DFT results

1T-ZrS2 (P-3m1)
functional: DFT-r2SCAN
(∂Eg/∂T)_V at T ≈ 300 K (fixed cell, r²SCAN phonons): -0.132 meV/K